OsLuBa₂O₆ [Fm3̄m] by PBE -> magnetic moment 0.0 Bohr magnetons per atom